- regular Si-Ge bond near the interface of SiO2 on Ge(001), 0.2 Å into the amorphous SiO2 from interface 2, total charge 0, reaction: Si-Ge + H2 → Si-H + H-Ge: RPBE (remark: one path at one site in one model; not checked against measurements) reverse barrier 1.05 eV
- Ga DB backed by three N atoms near the interface of SiO2 with the polar faces of Al0.25Ga0.75N, 0.6 Å into the Al0.25Ga0.75N from interface 1, the metal face, (0001), of Al0.25Ga0.75N against SiO2, total charge 0, reaction: Ga• + H2O → Ga-OH + H: DFT-r2SCAN (remark: one path at one site in one model; the released atom ends up bonded, not free; may include a change elsewhere in the stack; the products have a lower arrangement; not checked against measurements) reverse barrier 0.04 eV
- regular Al-O bond near the interface of Al2O3 on Ge(001), 0.9 Å into the amorphous Al2O3 from interface 1, the upper (001) face of Ge against Al2O3, total charge 0, reaction: Al-O + H2 → Al-H + H-O: r²SCAN+rVV10 (remark: one path at one site in one model; the end is hardly a minimum; not checked against measurements) reverse barrier 0.02 eV, energy of reaction (final minus initial state) 2.29 eV
- As_2O≡Ga• near Al2O3 on cation-terminated In0.5Ga0.5As(001), 0.5 Å into the In0.5Ga0.5As from interface 2, the lower cation-terminated (001) face of In0.5Ga0.5As against Al2O3, total charge 0, reaction: Ga-H → bare Ga + H in a nearby bond: HISS (remark: one path at one site in one model; the bonds that change differ from those named; the products have a lower arrangement; not checked against measurements) reverse barrier 0.41 eV, energy of reaction (final minus initial state) 0.98 eV
- V_O near the a-Al2O3/a-InGaZnO4 interface, 2.5 Å into the amorphous InGaZnO4 from interface 2, total charge +2, reaction: H in the O vacancy + H on a nearby anion → the vacancy + H2: HISS (remark: one path at one site in one model; an end point may not be fully relaxed; not checked against measurements) reverse barrier 0.65 eV
- V_O near the a-HfO2/a-In2O3 interface, 1.6 Å into the amorphous In2O3 from interface 2, total charge +1, reaction: H in the O vacancy → the vacancy + H on a nearby anion: HISS (remark: one path at one site in one model; an end point may not be fully relaxed; the products have a lower arrangement; not checked against measurements) reverse barrier 0.51 eV, energy of reaction (final minus initial state) 0.48 eV
- amorphous Si3N4 with 4.3 NH2 and 4.3 NH per nm², etch step (*N)2(*NH)Si(NH2) + HF(g) → (*N)2SiF(NH2)···*NH2 (HF adding across the Si-N back bond (to *NH)), at the Si that starts bonded to N at 1.71, N at 1.71, N at 1.81 and N at 1.85 Å, 1.16 nm² cell: HSE06-D3(BJ)//r²SCAN+rVV10 (remark: r2SCAN+rVV10 missed its lab check on barriers; a lower path may exist; its edge-sharing tetrahedra may be unusually reactive; one patch of a glass that a learned potential made; one site of one small amorphous model; other bonds change too; the surface is metastable, as it has a lower form) reverse barrier 3.51 eV
- a regular O atom near the interface of HfO2/SiO2 on Si(001), 1.3 Å into the amorphous SiO2 from interface 1, the upper (001) face of Si against SiO2, total charge +1, reaction: H in a bond of the channel → H on the interface's O: DFT-HSE06 (remark: one path at one site in one model; not checked against measurements) reverse barrier 1.47 eV
- otherwise hydrogen-terminated Si(001) 2x1 surface with non-rebonded SB-type steps, reaction CH3* + H* → CH4(g) (recombinative desorption) at two neighbouring atoms of a step's edge (Ge-CH3 and Ge-H), cell cross-section 4.73 nm² parallel to the surface: HSE06-D3(BJ)//r²SCAN+rVV10 (remark: r2SCAN+rVV10 missed its lab check on barriers; a spin crossing wasn't calculated; a state with two lone dangling bonds may have a lower, spin-polarized form; its electronic state is in doubt) reverse activation barrier measured from the adsorbed final state 1.41 eV
- single-silanol-terminated (101) surface of α-cristobalite SiO2 with a hydroxyl density of 4.9 nm⁻², etch step (*O)SnF3 + HF(g) + H2O(g) → *OH + H2O(g) + SnF4(g) (HF breaking the last Sn-O back bond, with H2O as the proton's relay; once the site has reacted with 2 HF; Sn in place of the reacting Si atom; the site also has a dative bond to *OH), computational cell spanning 1.63 nm² in the surface plane: RPBE//r²SCAN+rVV10 (remark: r2SCAN+rVV10 missed its lab check on barriers; a barrierless path may exist; a higher saddle may lie on the way; other bonds change too; the saddle covers only a later part of the step; the saddle covers only part of the step) E(TS) − E(adsorbed products) 0.55 eV
- 4H-SiC(000-1):H, reaction H* + H* → H2(g) (recombinative desorption) at two neighbouring top atoms (C-H and C-H), cell cross-section 0.98 nm² parallel to the surface: HSE06-D3(BJ)//r²SCAN+rVV10 (remark: r2SCAN+rVV10 missed its lab check on barriers; a spin crossing wasn't calculated; its electronic state is in doubt) reverse activation barrier measured from the adsorbed final state 0.42 eV
- clean GaAs(111)A-2×2, reaction CBr4(g) → CBr3* + Br* (dissociative adsorption; CBr3 goes to the As atom and Br to the Ga atom) at two bonded surface atoms (bare Ga and bare As), 1.66 nm² cell: HSE06-D3(BJ)//r²SCAN+rVV10 (remark: r2SCAN+rVV10 missed its lab check on barriers; its electronic state is in doubt; other bonds change too) reverse barrier 1.51 eV